DFT results

## single Cr adatom on a free-standing pristine GaSe monolayer, where it lands
r²SCAN+rVV10 results
remark: this method missed its lab check
distance of the atom from the monolayer mid-plane: 2.73 Å

## single Rh atom on freestanding 1H-WS$_{2}$ monolayer with an S divacancy formed by removing the top and bottom S atoms of one column, where it lands
r²SCAN+rVV10 results
remark: this method missed its lab check
distance of the atom from the monolayer mid-plane: 1.96 Å

## one Li atom on free-standing graphene with a six-atom hole (one ring) whose 6 rim atoms are replaced by N, where it lands
r²SCAN+rVV10 results
remark: this method missed its lab check
distance of the atom from the monolayer mid-plane: 0.00 Å

## Pb adatom on free-standing graphene with a divacancy, at its deepest site
r²SCAN+rVV10 results
distance of the atom from the monolayer mid-plane: 1.53 Å
Bader charge of Pb: 0.85 e
Hirshfeld magnetic moment of Pb: 0.00 μ_B
total spin moment of the cell: 0 μ_B
shortest Pb–C distance d$_{min}$: 2.38 Å

## single Ga atom on freestanding 1H-WS$_{2}$ monolayer with an S divacancy formed by removing the top and bottom S atoms of one column, at the transition state for passing through
r²SCAN+rVV10 results
distance of the atom from the monolayer mid-plane: 0.97 Å
Bader charge of Ga: 0.08 e
Hirshfeld magnetic moment of Ga: 0.05 μ_B
total spin moment of the cell: 1 μ_B
shortest Ga–W distance d$_{min}$: 2.42 Å
ΔE$_{def}$(sheet): 5.21 eV

## isolated W atom on a suspended pristine 1H-MoTe$_{2}$ monolayer, at the transition state for passing through
r²SCAN+rVV10 results
distance of the atom from the monolayer mid-plane: 2.74 Å
Bader charge of W: 0.39 e
Hirshfeld magnetic moment of W: 2.62 μ_B
total spin moment of the cell: 4 μ_B
shortest W–Te distance d$_{min}$: 2.54 Å
shortest W–Mo distance d$_{min}$: 2.77 Å

## one Sb atom on free-standing monolayer 1H-MoS2 with a 21.8° tilt boundary of pentagons and heptagons, with Mo-Mo bonds, at the transition state for passing through
r²SCAN+rVV10 results
remark: the saddle is unconfirmed
distance of the atom from the monolayer mid-plane: 0.57 Å
Bader charge of Sb: 0.52 e
Hirshfeld magnetic moment of Sb: 0.07 μ_B
total spin moment of the cell: 1 μ_B
shortest Sb–S distance d$_{min}$: 2.42 Å
shortest Sb–Mo distance d$_{min}$: 2.56 Å

## Fe adatom on free-standing monovacancy graphene (one C atom missing), where it lands
r²SCAN+rVV10 results
remark: this method missed its lab check
distance of the atom from the monolayer mid-plane: 1.11 Å

## Ru single atom on suspended monolayer h-BN containing a four-atom vacancy cluster (B + 3 nearest neighbours), where it lands
r²SCAN+rVV10 results
remark: this method missed its lab check
distance of the atom from the monolayer mid-plane: 0.00 Å

## single Ta adatom on a free-standing pristine GaSe monolayer, where it lands
r²SCAN+rVV10 results
remark: this method missed its lab check
distance of the atom from the monolayer mid-plane: 4.20 Å

## Ti single atom on suspended monolayer h-BN containing a four-atom vacancy cluster (N + 3 nearest neighbours), where it lands
r²SCAN+rVV10 results
remark: this method missed its lab check
distance of the atom from the monolayer mid-plane: 0.00 Å

## one Sn atom on a free-standing octahedral (1T) PtSe$_{2}$ monolayer missing one Se atom from the upper face and a nearest Se atom from the lower face, where it lands
r²SCAN+rVV10 results
remark: this method missed its lab check
distance of the atom from the monolayer mid-plane: 1.89 Å

## one Ru atom on free-standing graphene with a divacancy whose 4 rim atoms are replaced by N and O in turn, where it lands
r²SCAN+rVV10 results
remark: this method missed its lab check
distance of the atom from the monolayer mid-plane: 0.30 Å

## Na single atom on divacancy-defective freestanding h-BN monolayer, at the transition state for passing through
r²SCAN+rVV10 results
distance of the atom from the monolayer mid-plane: 0.00 Å
Bader charge of Na: 0.81 e
Hirshfeld magnetic moment of Na: 0.03 μ_B
total spin moment of the cell: 1 μ_B
shortest Na–N distance d$_{min}$: 2.01 Å
shortest Na–B distance d$_{min}$: 2.27 Å

## W single atom on suspended monolayer h-BN containing a four-atom vacancy cluster (N + 3 nearest neighbours), at the transition state for passing through
r²SCAN+rVV10 results
distance of the atom from the monolayer mid-plane: 0.00 Å
Bader charge of W: 2.15 e
Hirshfeld magnetic moment of W: 1.30 μ_B
total spin moment of the cell: 0 μ_B
shortest W–N distance d$_{min}$: 2.02 Å
shortest W–B distance d$_{min}$: 2.53 Å

## single Sc atom on a freestanding hexagonal-phase SiO$_{2}$ bilayer, pristine, where it lands
r²SCAN+rVV10 results
remark: this method missed its lab check
distance of the atom from the monolayer mid-plane: 2.56 Å

## single Na atom on freestanding 1H-WSe$_{2}$ monolayer with an Se divacancy formed by removing the top and bottom Se atoms of one column, where it lands
r²SCAN+rVV10 results
remark: this method missed its lab check
distance of the atom from the monolayer mid-plane: 2.85 Å

## one zinc atom on free-standing graphene with a six-atom hole (one ring) whose 6 rim atoms each carry one hydrogen atom, at the transition state for passing through
r²SCAN+rVV10 results
distance of the atom from the monolayer mid-plane: 0.00 Å
Bader charge of Zn: 0.19 e
Hirshfeld magnetic moment of Zn: 0.00 μ_B
total spin moment of the cell: 0 μ_B
shortest Zn–H distance d$_{min}$: 2.03 Å
ΔE$_{def}$(sheet): 0.61 eV

## Mo adatom on free-standing monovacancy graphene (one C atom missing), where it lands
r²SCAN+rVV10 results
remark: this method missed its lab check
distance of the atom from the monolayer mid-plane: 1.43 Å

## single Zn adatom on a free-standing pristine GaSe monolayer, at the transition state for passing through
r²SCAN+rVV10 results
distance of the atom from the monolayer mid-plane: 3.55 Å
Bader charge of Zn: 0.29 e
Hirshfeld magnetic moment of Zn: 0.24 μ_B
total spin moment of the cell: 0 μ_B
shortest Zn–Se distance d$_{min}$: 2.45 Å
shortest Zn–Ga distance d$_{min}$: 2.49 Å

## single Bi atom on freestanding 1H-TaS$_{2}$ monolayer with an S divacancy formed by removing the top and bottom S atoms of one column, at the transition state for passing through
rev-vdW-DF2 results
distance of the atom from the monolayer mid-plane: 0.19 Å
Bader charge of Bi: -0.37 e
Hirshfeld magnetic moment of Bi: 0.00 μ_B
total spin moment of the cell: 0 μ_B
shortest Bi–Ta distance d$_{min}$: 2.63 Å
ΔE$_{def}$(sheet): 2.47 eV

## isolated K atom on a suspended pristine 1T-TiS$_{2}$ monolayer, where it lands
r²SCAN+rVV10 results
remark: this method missed its lab check
distance of the atom from the monolayer mid-plane: 3.75 Å

## Ti adatom on free-standing monovacancy graphene (one C atom missing), at the transition state for passing through
r²SCAN+rVV10 results
distance of the atom from the monolayer mid-plane: 0.30 Å
Bader charge of Ti: 1.77 e
Hirshfeld magnetic moment of Ti: 0.00 μ_B
total spin moment of the cell: 0 μ_B
shortest Ti–C distance d$_{min}$: 1.83 Å
ΔE$_{def}$(sheet): 3.39 eV

## single V atom on freestanding 1H-MoS$_{2}$ monolayer with two adjacent S column vacancies (four S atoms missing), at the transition state for passing through
r²SCAN+rVV10 results
distance of the atom from the monolayer mid-plane: 0.44 Å
Bader charge of V: 0.98 e
Hirshfeld magnetic moment of V: 1.51 μ_B
total spin moment of the cell: 3 μ_B
shortest V–Mo distance d$_{min}$: 2.17 Å
shortest V–S distance d$_{min}$: 2.42 Å

## Mn on free-standing graphene with an N_4 divacancy (N substituting rim carbons), where it lands
r²SCAN+rVV10 results
remark: this method missed its lab check
distance of the atom from the monolayer mid-plane: 0.01 Å

## single Ta adatom on a free-standing pristine GaS monolayer, where it lands
r²SCAN+rVV10 results
remark: this method missed its lab check
distance of the atom from the monolayer mid-plane: 3.28 Å

## isolated lithium atom on a free-standing hexagonal BN monolayer with a single boron vacancy, where it lands
r²SCAN+rVV10 results
remark: this method missed its lab check
distance of the atom from the monolayer mid-plane: 1.39 Å

## isolated Co atom on a suspended pristine 1H-WSe$_{2}$ monolayer, where it lands
r²SCAN+rVV10 results
remark: this method missed its lab check
distance of the atom from the monolayer mid-plane: 2.58 Å

## one niobium atom on a free-standing, defect-free graphene sheet, where it lands
r²SCAN+rVV10 results
remark: this method missed its lab check
distance of the atom from the monolayer mid-plane: 2.07 Å

## one Pd atom on free-standing pristine monolayer 1T-SnS2, at the transition state for passing through
r²SCAN+rVV10 results
distance of the atom from the monolayer mid-plane: 0.17 Å
Bader charge of Pd: -0.10 e
Hirshfeld magnetic moment of Pd: 0.00 μ_B
total spin moment of the cell: 0 μ_B
shortest Pd–S distance d$_{min}$: 2.32 Å
shortest Pd–Sn distance d$_{min}$: 2.50 Å

## single Zr atom on a freestanding hexagonal-phase SiO$_{2}$ bilayer, pristine, at the transition state for passing through
r²SCAN+rVV10 results
distance of the atom from the monolayer mid-plane: 1.27 Å
Bader charge of Zr: 0.54 e
Hirshfeld magnetic moment of Zr: 2.67 μ_B
total spin moment of the cell: 4 μ_B
shortest Zr–O distance d$_{min}$: 2.56 Å
shortest Zr–Si distance d$_{min}$: 3.00 Å

## one Mo atom on free-standing pristine monolayer h-BN, at 2% biaxial tension, where it lands
r²SCAN+rVV10 results
remark: this method missed its lab check
distance of the atom from the monolayer mid-plane: 2.96 Å